First-principles data

With DFT (PBEsol), we obtain for InCoIrHf in F-43m, #216 a unit cell dimension a of 6.327 angstrom, a density of 14.28 g/cm^3, a mean nearest-neighbour (NN) spacing of 2.739 angstrom and an In–neighbour distance averaged over the 8 closest atoms of 2.739 angstrom.
Calculations on substitutional Mn on the Mg site (Mn_Mg) in CuY2Mg3 in P6_3/mmc, #194 (16.7% Mn doping) with DFT (PBEsol) yield a unit cell dimension a of 5.790 angstrom, a c-axis length of 8.962 angstrom, an average distance from the dopant site to its 12 nearest neighbors of 3.037 angstrom and a change in average atomic volume of -4.199 %.
With r2SCAN meta-GGA, we obtain for substitutional La on the Y site (La_Y) (3-fold site) in GaIr2Y5 in Fmmm, #69 (substitution level 1/20) a unit cell dimension a of 10.88 angstrom, a lattice constant b of 10.91 angstrom, a c-axis length of 13.36 angstrom, an average distance from the dopant site to its 3 nearest neighbors of 2.966 angstrom and a change in average atomic volume of 0.812 %.
With DFT (PBEsol), we obtain for substitutional Ga on the Fe site (Ga_Fe) in FeZr3N in Cmcm, #63 (substitution level 1/6) a unit cell dimension a of 3.263 angstrom, a lattice constant b of 11.14 angstrom, a c-axis length of 8.679 angstrom, an average distance from the dopant site to its 6 nearest neighbors of 2.737 angstrom and a change in average atomic volume of 1.232 %.
With r2SCAN meta-GGA, we obtain for Hf6FeSe2 in P31m a unit cell dimension a of 7.483 angstrom and a c-axis length of 3.452 angstrom.
With DFT (PBEsol), we obtain for Zr substituting for U in UFeSi in Pnma (25% Zr) a unit cell dimension a of 6.885 angstrom, a lattice constant b of 3.970 angstrom, a c-axis length of 6.499 angstrom, an average distance from the dopant site to its 14 nearest neighbors of 2.945 angstrom and a change in average atomic volume of 0.285 %.
With r2SCAN meta-GGA, we obtain for Lu substituting for Sr in SrGe2O5 in C2/c (1 in 4) a unit cell dimension a of 6.666 angstrom, a lattice constant b of 8.998 angstrom, a c-axis length of 6.964 angstrom, an average distance from the dopant site to its 7 nearest neighbors of 2.343 angstrom and a change in average atomic volume of 0.111 %.
Calculations on substitutional Pt on the Ru site (Pt_Ru) in Al3Ru4Ti in I4/mmm, #139 (substitution level 1/16) with r2SCAN meta-GGA yield a unit cell dimension a of 4.255 angstrom, a c-axis length of 12.01 angstrom, an average distance from the dopant site to its 14 nearest neighbors of 2.799 angstrom and a change in average atomic volume of 0.271 %.
With HSE06 hybrid DFT, we obtain for Sb4SiSe8 in F-43m, #216 a unit cell dimension a of 11.49 angstrom, a density of 5.016 g/cm^3, a mean nearest-neighbour (NN) spacing of 2.548 angstrom and a mean Se NN distance of 2.498 angstrom.
Calculations on substitutional Bi on the Mo site (Bi_Mo) (site 2 of 2) in VMo2WSe8 in P3m1, #156 (substitution level 1/6) with r²SCAN+rVV10 yield a unit cell dimension a of 3.377 angstrom, a c-axis length of 25.93 angstrom, an average distance from the dopant site to its 6 nearest neighbors of 2.814 angstrom and a change in average atomic volume of 3.486 %.
Calculations on substitutional Sb on the Sn site (Sb_Sn) (site 3 of 3) in Sn5Te7 in P-3m1, #164 (20% Sb doping) with r²SCAN+rVV10 yield a unit cell dimension a of 4.311 angstrom, a c-axis length of 23.77 angstrom, an average distance from the dopant site to its 6 nearest neighbors of 3.084 angstrom and a change in average atomic volume of 0.408 %.
Calculations on substitutional Ta on the Zr site (Ta_Zr) in Al5CuZr2 in Pbam, #55 (substitution level 1/8) with r2SCAN meta-GGA yield a unit cell dimension a of 5.698 angstrom, a lattice constant b of 11.35 angstrom, a c-axis length of 4.044 angstrom, an average distance from the dopant site to its 12 nearest neighbors of 2.819 angstrom and a change in average atomic volume of -1.243 %.
Calculations on SnNiTiS3 in P2_1/m, #11 with r²SCAN+rVV10 yield a unit cell dimension a of 7.208 angstrom, a lattice constant b of 3.490 angstrom, a c-axis length of 9.541 angstrom, a density of 4.798 g/cm^3, a mean nearest-neighbour (NN) spacing of 2.382 angstrom and a β angle of the conventional unit cell of 112.0 degrees.
With r2SCAN meta-GGA, we obtain for Cu9Pd2Rh in P4/mmm, #123 a unit cell dimension a of 3.657 angstrom and a c-axis length of 11.04 angstrom.
Calculations on Zn2IrY8 in C2/m, #12 with r2SCAN meta-GGA yield a unit cell dimension a of 17.67 angstrom, a lattice constant b of 5.112 angstrom, a c-axis length of 6.720 angstrom, a density of 5.857 g/cm^3, a mean nearest-neighbour (NN) spacing of 2.879 angstrom and a β angle of the conventional unit cell of 105.0 degrees.
Calculations on substitutional Bi on the Sn site (Bi_Sn) in Sn2Ga3PtCa3 in P31m, #157 (substitution level 1/6) with r2SCAN meta-GGA yield a unit cell dimension a of 7.295 angstrom, a c-axis length of 4.438 angstrom, an average distance from the dopant site to its 9 nearest neighbors of 3.121 angstrom and a change in average atomic volume of 1.060 %.
Calculations on substitutional Cd on the Zn site (Cd_Zn) in ZnSrCl4 in C2/c, #15 (substitution level 1/4) with DFT (PBEsol) yield a unit cell dimension a of 9.201 angstrom, a lattice constant b of 14.24 angstrom, a c-axis length of 6.505 angstrom, an average distance from the dopant site to its 4 nearest neighbors of 2.464 angstrom and a change in average atomic volume of 2.028 %.
Calculations on substitutional Zn on the Cu site (Zn_Cu) in Cu4PtTa in F-43m, #216 (substitution level 1/16) with r2SCAN meta-GGA yield a unit cell dimension a of 6.752 angstrom, an average distance from the dopant site to its 6 nearest neighbors of 2.387 angstrom and a change in average atomic volume of 0.531 %.
Calculations on Zr6C2N in P-31m, #162 with r2SCAN meta-GGA (remark: doubtful: the cell's symmetry or starting geometry may have kept it from a lower structure) yield a unit cell dimension a of 5.736 angstrom.
With r2SCAN meta-GGA, we obtain for substitutional Sc on the vanadium site (Sc_V) (site 2 of 2) in IrV2WO8 in Imm2, #44 (substitution level 1/6) a unit cell dimension a of 6.526 angstrom, a lattice constant b of 6.585 angstrom, a c-axis length of 5.972 angstrom, an average distance from the dopant site to its 6 nearest neighbors of 2.087 angstrom and a change in average atomic volume of 1.483 %.
Calculations on ZnPdMgSr in R3m, #160 with r2SCAN meta-GGA yield a unit cell dimension a of 4.576 angstrom and a c-axis length of 16.21 angstrom.
Calculations on MoTa in Pmmm, #47 with r2SCAN meta-GGA yield a unit cell dimension a of 3.214 angstrom, a lattice constant b of 4.493 angstrom, a c-axis length of 9.241 angstrom, a density of 13.78 g/cm^3, a mean nearest-neighbour (NN) spacing of 2.762 angstrom and a shortest nearest-neighbor distance of 2.759 angstrom.
With r2SCAN meta-GGA, we obtain for Lu substituting for Ba in BaLaSi2 in P21/m (1 in 8) a unit cell dimension a of 4.611 angstrom, a lattice constant b of 6.758 angstrom, a c-axis length of 7.704 angstrom, an average distance from the dopant site to its 6 nearest neighbors of 3.224 angstrom and a change in average atomic volume of -2.108 %.
Calculations on BiIn3Se in P2_1/m, #11 with DFT (PBEsol) yield a unit cell dimension a of 6.788 angstrom, a lattice constant b of 4.427 angstrom, a c-axis length of 10.09 angstrom, a density of 7.243 g/cm^3, a mean nearest-neighbour (NN) spacing of 2.856 angstrom and a β angle of the conventional unit cell of 107.0 degrees.
With DFT (PBEsol), we obtain for AlFeRuTi in F-43m, #216 a unit cell dimension a of 5.911 angstrom, a density of 7.454 g/cm^3, a mean nearest-neighbour (NN) spacing of 2.560 angstrom and a shortest nearest-neighbor distance of 2.560 angstrom.
With r2SCAN meta-GGA, we obtain for CoRh2Mo in I4/mmm, #139 a unit cell dimension a of 3.800 angstrom, a c-axis length of 7.471 angstrom, a density of 11.10 g/cm^3, a mean nearest-neighbour (NN) spacing of 2.664 angstrom and a shortest nearest-neighbor distance of 2.664 angstrom.
With DFT (PBEsol), we obtain for a (110) film of V2MoMn (about 8 Å thick) a unit cell dimension a of 4.162 angstrom, a lattice constant b of 5.886 angstrom, a mean nearest-neighbour (NN) spacing of 2.454 angstrom and a height difference Δz between the highest and lowest atoms of 6.218 angstrom.
Calculations on substitutional Zn on the As site (Zn_As) in Pb3Zr5As in P6_3/mcm, #193 (substitution level 1/4) with r2SCAN meta-GGA yield a unit cell dimension a of 8.765 angstrom, a c-axis length of 6.004 angstrom, an average distance from the dopant site to its 8 nearest neighbors of 2.761 angstrom and a change in average atomic volume of -0.321 %.
Calculations on substitutional In on the Ti site (In_Ti) in 1T-TiTe2 (substitution level 1/9) with r²SCAN+D3(BJ) yield a unit cell dimension a of 3.832 angstrom, a c-axis length of 6.548 angstrom, an average distance from the dopant site to its 6 nearest neighbors of 2.920 angstrom and a change in average atomic volume of 2.785 %.
With r2SCAN meta-GGA, we obtain for Ag substituting for Li in LiIrSn4 in Fmmm (1 in 4) a unit cell dimension a of 9.393 angstrom, a lattice constant b of 9.398 angstrom, a c-axis length of 11.45 angstrom, an average distance from the dopant site to its 10 nearest neighbors of 2.955 angstrom and a change in average atomic volume of 1.078 %.
With r2SCAN meta-GGA, we obtain for Hf substituting for Zr (site 2 of 2) in Zr2Ta2WC5 in Cm (1 in 6) a unit cell dimension a of 5.544 angstrom, a lattice constant b of 3.202 angstrom, a c-axis length of 13.19 angstrom, an average distance from the dopant site to its 6 nearest neighbors of 2.306 angstrom and a change in average atomic volume of -0.289 %.
Calculations on Ga6NP3As2 in Pm, #6 with r2SCAN meta-GGA yield a unit cell dimension a of 6.584 angstrom, a lattice constant b of 3.804 angstrom and a c-axis length of 9.281 angstrom.